Simulation summary

- cubic Al (space group Fm-3m, no. 225), uniaxial deformation normal to the (100) planes, Poisson effect suppressed: r2SCAN (remark: past the first instability in r2SCAN) distance between the Al-Al neighbours that the load stretches most (at 24% tensile strain) 3.177 Å, distance between the Al-Al neighbours that the load stretches most (at 27% tensile strain) 3.223 Å, distance between the Al-Al neighbours that the load stretches most (at 30% tensile strain) 3.271 Å, distance between the Al-Al neighbours that the load stretches most (at 33% tensile strain) 3.318 Å, distance between the Al-Al neighbours that the load stretches most (at 36% tensile strain) 3.366 Å